Computed values

When W4B3 (C2/m, #12) is calculated with r2SCAN, the theoretical energy gap is 0.0 eV.